Simulation summary

[hybrid DFT (HSE06)] monoclinic HfO2, O vacancy defect complexed with substitutional Ba on the Hf site (Vac_O–Ba_Hf), charge +1, spin 1/2, on the O site with 3 Hf at a mean 2.08 Å, about C1 symmetry, nucleus: Hf with 7 O at 2.05 to 2.19 Å, 2.07 Å from the atom with the most spin (remark: this charge is never the stable one; the isotropic part lacks core polarization): isotropic hyperfine coupling constant of ¹⁷⁷Hf = -25.5 MHz, ¹⁷⁷Hf anisotropic hyperfine parameter b (A∥ = a + 2b) = 0.66 MHz